Calculated properties

[HSE06 on r2SCAN+rVV10 geometries] free-standing (110) slab of tetragonal (P42/nmc) Hf0.5Zr0.5O2 with 4 cation layers, Miller indices refer to a 3.6 × 3.6 × 5.2 Å cell, alternating Hf and Zr planes, clean surfaces, symmetry-constrained (remark: this method missed its lab check; keeps its phase only while its symmetry is held; the k-mesh can miss a band edge): average bulk-referenced IP of the two surfaces = 9.05 eV
[r2SCAN meta-GGA] an O vacancy near the interface of amorphous Al2O3 on amorphous SiO2, 2.1 Å into the amorphous Al2O3 from interface 2, at a site bonded to 3 Al (remark: one site in one model; the same calculation in HSE06 missed its lab check): Hubbard U of the defect level, U_eff, with q = -1 as the middle charge state = 0.10 eV
[ωB97M-V//ωB97X-D3(BJ)] gaseous Sn(iPr)(NMe2)3, name: tris(dimethylamido)(isopropyl)tin: N 2p weight in the hole orbital created by vertical ionization = 78 %, H 1s weight in the hole orbital created by vertical ionization = 18 %, RMS radius of the orbital vacated by vertical ionization = 2.3 Å
[r2SCAN + Landauer transport] the Σ9 (221)[1-10] symmetric tilt grain boundary in rock-salt TaC (remark: this method missed its lab check on pure metals' clean boundaries; may not be converged): resistance-area product = 1.35 fΩ m², average reflection probability R = 60.2 %, area-normalized Landauer conductance = 0.4455 ×10¹⁵ S/m²